Simulation summary

Within HSE06-D3(BJ)//r²SCAN+rVV10, the reaction Si(nPr)(OMe)3 → Si(nPr)(OMe)2* + OMe* (with further changes of bonds; Si(nPr)(OMe)3 = trimethoxy(propyl)silane) on amorphous HfO2 with 6.7 OH per nm² (1.19 nm² cell) (remark: r2SCAN+rVV10 missed its lab check on barriers; a lower path may exist; one patch of a glass that a learned potential made) is found to have an activation barrier from the adsorbed state of 0.91 eV and an ETS − E(separated reactants) of -0.72 eV.
The reaction [C2H3O2]* + MoOCl4 → Cl* + [C2H3O2]MoOCl3 at a full inhibitor layer of acetic acid (bound by AcOH + OH* → C2H3O2* + H2O; 3.4 per nm²), less one molecule per cell, on amorphous SiO2 film surface with an areal OH density of 4.1/nm² (surface cell area 1.45 nm², p = 10 Pa) was studied in transition-state theory on r²SCAN+rVV10 (remark: not checked against measurements; from a constrained structure, not a true saddle; one patch of a glass that a learned potential made; the slab has a lower form; with estimated vibrations), where its lg(A/s⁻¹) for the forward reaction of the adsorbed reactant, T = 400 °C equals 13.2 and its base-10 logarithm of the unimolecular rate constant from the adsorbed state in s⁻¹ at 400 °C equals -1.7.
The reaction RuO4 → RuO2* + O* + O* (in which further bonds part too) on TiN(100) (clean surface) (1.16 nm² supercell) was studied in optB88-vdW//r²SCAN+rVV10 (remark: r2SCAN+rVV10 missed its lab check on barriers; a higher saddle may lie on the way; other bonds change too; the adsorbed molecule has a nearly broken bond), where its activation barrier from the adsorbed state equals 1.65 eV.
Within LAK on r²SCAN geometries, an In atom (bonded to 5 O; 3.90 Å from the defect) at interstitial H (charge +1; as a hydroxyl; nearest metals Zn at 2.4 Å, In at 2.5 Å, Zn at 2.6 Å, Ga at 3.3 Å and Ga at 3.7 Å) in low-density a-InGaZnO4 (ρ = 4.75 g/cm³) (remark: such values missed their lab check, which had only other elements; a learned potential made the glass) is found to have a ¹¹⁵In nuclear quadrupole coupling constant (C_Q) of 377 MHz.
A C atom (in CH4InO; bonded to 3 H and In) of the adsorbed product of the step O-InMe2* + H2O → O-InMe(OH)* + CH4 (earlier: InMe3 binds at O-H and loses Me as CH4) on hydroxylated wurtzite ZnO(0001) (5.6 bridging OH/nm²) (coverage = 0.92/nm2) was studied in r²SCAN on r²SCAN+rVV10 geometries (remark: the slab has an unscreened polarization field; the product may have lower forms), where its Bader charge on C in the ground state equals -0.37 e, its atoms-in-molecules (AIM) charge on C with the core vacancy present and its charge counted equals -1.20 e and its increase in the adsorbate's Bader electron population with the core hole (an overestimate of the charge transfer) equals 0.28.
the gas-phase reaction MoO2Br2 + Si(OH)2(OSiH3)2 → MoO2(OSi(OH)(OSiH3)2)Br + HBr (second reactant: a molecular model of a geminal silanol; surface modeled: silica) was studied in transition-state theory with Eckart tunneling on r²SCAN-D4//ωB97X-D3(BJ) (remark: not checked against measurements; another of the model's groups binds in the highest saddle, which may lie too low), where its log10 k_HPL at 100 °C (k in cm³/molecule/s) equals -21.0, its log10 k_HPL at 200 °C (k in cm³/molecule/s) equals -20.2, its log10 k_HPL at 300 °C (k in cm³/molecule/s) equals -19.6 and its log10 k_HPL at 400 °C (k in cm³/molecule/s) equals -19.2.
Within r²SCAN ΔSCF, a Se_Si center in diamond cubic Si (charge +2, atom: Se with 4 Si at 2.51 Å, part of the defect) (remark: such values missed their lab check, which had only other elements; one k-point can split like atoms by about 0.3 eV; less sure, as charge may have moved towards the hole) is found to have a Se 3d core-level shift with respect to Se_Si in the 0 charge state of 1.36 eV and a Se 3d XPS shift due to final-state effects (referenced to selenium substituting for silicon in the 0 charge state) of 0.11 eV.
Within r²SCAN with HSE06 band edges, a C_O center in C-type Y2O3 (remark: such peaks were too low in GaN) is found to have a PL peak position for radiative hole capture by the 0 charge state of 1.30 eV.
Si3Ge (P-4m2) doped with gallium to 2.5×10²⁰ cm⁻³ (2.08% of the germanium sites) (non-SOC calculation, ordered alloy host at its undoped r2SCAN lattice constants, periodic neutral impurity array) was studied in TASK on r²SCAN geometries (remark: not checked against measurements), where its change in VBM energy due to doping, with the host atom cores as reference equals 0.062 eV, its Bloch spectral weight of the VB edge equals 94 %, its projection of the VBM state onto Ga equals 2.6 %, its conduction-band shift ΔEc relative to the undoped crystal, aligned at the host cores equals 0.025 eV, its spectral weight retained by the conduction band edge equals 99 % and its atom-projected weight of Ga at the conduction band edge EC equals 0.6 %.
the first transition state in the aqueous cleavage of the Hf-O bond of Hf(OH)3-OHf(OH)3 (a cluster model of HfO2) by HF2⁻ (no further explicit waters, etchant at 1 mol/L, a path on which the metal first binds the new group; at this point: Hf-F forms and H transfer) was studied in B3LYP-D4/C-PCM, where its interatomic distance r(Hf-O) for the bond to the departing group equals 1.969 Å, its absolute value of the imaginary frequency equals 91 cm-1, its forming Hf–F bond distance equals 3.126 Å and its angle between the incoming and leaving groups at the reaction center equals 78 deg.
Within HSE06 on r²SCAN geometries, an In atom (bonded to 6 O; to 5 O without the defect; 3.96 Å from the defect) at an O vacancy holding one H (charge +1; as H on metal; the missing O was bonded to 1 In and 3 Zn; nearest metals Zn at 1.8 Å, In at 2.1 Å, Zn at 2.4 Å, Zn at 2.4 Å and In at 3.6 Å) in amorphous oxide with a metal composition of In:Ga:Zn = 5:1:6 (remark: such values missed their lab check, which had only other elements; a learned potential made the glass) is found to have a ¹¹⁵In nuclear quadrupole coupling constant (C_Q) of -192 MHz.
a 5-layer stack of GaS in AbbA BccB CaaC AbbA BccB stacking (atomic planes listed from the bottom, A/B/C for anions and a/b/c for cations) was studied in r²SCAN+rVV10 (remark: not checked against measurements), where its calculated electronic band gap equals 2.01 eV.